Simulation summary

ZrSn$_2$O$_6$ (zirconium tin oxide) (space group P$\bar{3}$1m), lattice fixed to that of ZrGe$_2$O$_6$ / PET-OMAD-S (machine-learned potential) (remark: without LO-TO splitting) / highest zone-center phonon frequency 880 cm⁻¹
Mn$_2$InGe (manganese indium germanide) (space group I4mm) / HSE12s (remark: doubtful: it relaxed to a cell whose proportions differ from the given one's by over 8%) / density of states within about 0.2 eV of the Fermi level 0.316 states/eV per atom / spin polarisation near the Fermi level -9.35 % / largest spin moment on one atom 4.551 μB
PdNiGaAl (space group P4mm) / DFT-HSE06 / elastic constant C13 148.5 GPa / elastic constant C33 197.4 GPa / elastic constant C44 84.38 GPa / Poisson's ratio (Hill average) 0.349 / longitudinal speed of sound in a polycrystal 5.379 km/s / transverse speed of sound in a polycrystal 2.591 km/s
Mo-Ir compound MoIr (space group P4/mmm) / MS-B86bl / density of states within about 0.2 eV of the Fermi level 0.496 states/eV per atom / mean Fermi velocity 7.403 10⁵ m/s / Drude plasma energy (mean over directions) 7.518 eV / Drude plasma energy (in the basal plane) 7.762 eV / Drude plasma energy (along c) 7.006 eV / resistivity times mean free path, ρλ (mean over directions) 7.574 10⁻¹⁶ Ω m²
Cs$_2$SnGeF$_2$Br$_4$ (space group Pm) / PET-MAD-S 1.6+D3(BJ) (machine-learned potential) / formation energy -1.88 eV per atom
MoRh2 (space group Immm) / DFT (LDA) / density of states within about 0.2 eV of the Fermi level 1.087 states/eV per atom / mean Fermi velocity 3.830 10⁵ m/s
YBiO3 (space group R-3), at 2 GPa / DFT-r2SCAN / lattice constant a 6.003 Å / lattice constant c 14.50 Å / density 7.615 g/cm³ / mean distance to the nearest neighbour 2.231 Å / mean distance from the Y site to its 6 nearest neighbours 2.284 Å
Li4TeSeS4 (space group C2/m) / optB88-vdW / volume 19.6 Å³ per atom
FeCo$_2$PdN (iron cobalt palladium nitride) (space group P4/mmm) / WC / net magnetic moment 1.21 μB per atom
Sr2CdIn3 (space group Cm) / r2SCAN+SOC / calculated band gap 0.00 eV
α-CO (space group P213), at 1.5 GPa / PET-OMat-S+D3(BJ) (machine-learned potential) / volume 17.1 Å³ per atom
InGa$_4$Al$_3$P$_8$ (indium gallium aluminum phosphide) (space group R3m) / r2SCANh+SOC / calculated smallest direct gap 2.139 eV